Calculated properties

With r2SCAN, we obtain for the (110) surface of Y2Sc3 (I4/mmm) (4.8 Å film) (remark: doubtful: it includes the strain energy of another functional's geometry) a surface energy of 1.06 J/m2.

Calculations on substitutional Ga on the Zn site in TaNi9Zn2 (P4/mmm, #123) (site fraction 1/8) with PBEsol yield a density of states within about 0.4 eV of the Fermi level of 0.954 states/eV per atom, a spin polarisation near the Fermi level of -26.47 %, a net spin moment of the cell of 6.744 μB and a largest spin moment on one atom of 0.387 μB.

With HSE06, we obtain for neutral H at an interstitial site in Ba3Hf2MnO9 (P-3m1, #164) (30-atom cell, μi = μi(pure element)) a formation energy of -0.14 eV.

With r²SCAN+SOC, we obtain for HgInPSe (11-20) (R3m, #160) (6.3 Å thick film) an ionization energy of 5.57 eV.

Calculations on MgScAu2 (11-20) (P63/mmc, #194) (11.3 Å thick film) with optPBE-vdW yield a calculated band gap of 0.00 eV.

Calculations on Ni substituting for Ir (next to 12 Ir) in Ir3Co (P-6m2) (1 in 27) with r2SCAN yield a density of states within about 0.4 eV of the Fermi level of 0.989 states/eV per atom, a spin polarisation near the Fermi level of 1.26 %, a net spin moment of the cell of 22.79 μB and a largest spin moment on one atom of 2.103 μB.

With HSE06, we obtain for substitutional Re on the Lu site in M-type LuTaO4 (C2/c, #15) (dopant: Re, 25%) a lattice constant a of 6.890 Å, a lattice constant b of 10.94 Å, a lattice constant c of 4.959 Å, a mean distance from the doped site to its 8 nearest neighbours of 2.350 Å and a change in volume per atom of -0.952 %.

Calculations on Y2CuSe (100) (Cmcm, #63) (15.4 Å thick film) with PBEsol yield a work function of 2.94 eV.

Calculations on In2Ge2O7 (Fd-3m, #227) with LDA (remark: doubtful: it includes the strain energy of another functional's geometry) yield a formation energy of -2.05 eV/atom.

Calculations on Sc4Au3Ge (10-10) (R-3m, #166) (6.8 Å thick film) with PBEsol yield a surface energy of 1.33 J/m2.

With PET-MAD-S 1.6 (machine-learned potential), we obtain for Hf8Zr2C7N (P1, #1) (dopants close together) an interaction energy of the pair (negative for attraction) of 0.059 eV.

Calculations on Ta4NbWP6 (Imm2, #44) with r²SCAN+D3(BJ) yield a density of states within about 0.4 eV of the Fermi level of 0.223 states/eV per atom.

With PBEsol, we obtain for substitutional Ge on the C site in α-Nb2C (Pnma, #62) (site fraction 1/8) a substitution energy of 3.69 eV.

Calculations on substitutional Sb on the Pt site in TiPtSe3Te (P3m1, #156) (site fraction 1/4) with r²SCAN+D3(BJ) yield a lattice constant a of 3.715 Å, a lattice constant c of 11.95 Å, a mean distance from the doped site to its 6 nearest neighbours of 2.762 Å and a change in volume per atom of 3.711 %.

Calculations on Pd8CuSi2 (Immm, #71) with r2SCAN yield a formation energy of -0.41 eV/atom.

With r2SCAN, we obtain for a neutral Si self-interstitial in SrSi2-type BaSi2 (24-site supercell, μ_Si at the Si-rich limit) a formation energy of 2.55 eV.